Task: estimate the ωB97M-V/SMD//B3LYP-D4 result for the first transition state in the aqueous cleavage of the Si-H bond of Si(OH)-H on an edge of a ten-atom cage cut from silicon and capped with H, as on a (100) face (a cluster model of silicon) by water (helped by NH3) (3 further explicit waters, etchant at 1 mol/L, associative path; at this point: Si-O forms and H transfer).
Answer: Si-H Wiberg bond order (bond to the leaving group) 0.85, intrinsic atomic orbital charge on the central Si 0.91 e, intrinsic atomic orbital charge on the leaving H -0.19 e and Si-O Wiberg bond order (forming bond) 0.40

Task: estimate the ωB97M-V/SMD//B3LYP-D4 result for the intermediate in the aqueous oxidation of the Si-H bond of Si(SiH3)F2-H (a cluster model of silicon) by H2O2 with NH3 (3 further explicit waters, etchant at 1 mol/L, its parts already together, multistep oxidation; at this point: adduct).
Answer: Si-H Wiberg bond order (bond to the leaving group) 0.86, intrinsic atomic orbital charge on the central Si 1.32 e, intrinsic atomic orbital charge on the leaving H -0.22 e and Si-O Wiberg bond order (new bond) 0.53